Simulation summary

CrPd5Cu2 (space group I4/mmm) was studied in WC (remark: not the ground state), where its D(E) averaged from about 0.2 eV below to about 0.2 eV above E_F equals 1.058 states/eV per atom, its spin polarization near E_F equals 41.29 % and its max. atomic spin moment m_s equals 2.742 μ_B.
Within PET-OMat-S (machine-learned potential), InYAl2N4 (space group P3m1) (under biaxial strain of +1.5% in the (0001) plane) is found to have a cell volume per atom of 14.0 Å³/atom.
K3ScH2F4 (space group C2/m) was studied in AM05, where its calculated minimum direct energy gap equals 3.638 eV.
Within PBEsol, Na2HI (space group P4/mmm) is found to have a bulk modulus of 17 GPa.
Sc3TiP2 (space group P63/mmc) (under 6 GPa) was studied in vdW-DF2, where its cell volume per atom equals 19.7 Å³/atom.
C2H6N10S2 (space group P-1) (at 1.5 GPa) was studied in DD-PBE0, where its calculated minimum direct energy gap equals 4.173 eV.
HfTiRu3 (space group P4mm) was studied in PET-OMat-S (machine-learned potential), where its cell volume per atom equals 15.7 Å³/atom.
ZrTiSe2H2Br2 (space group R3m) ((0001) biaxial strain, ε_∥ = -2.25%, ε_⊥ = 0) was studied in r2SCAN+D3(BJ), where its E_strain equals 12.47 meV/atom and its direction-averaged in-plane stress σ_ip (positive for tension) equals -5.117 GPa.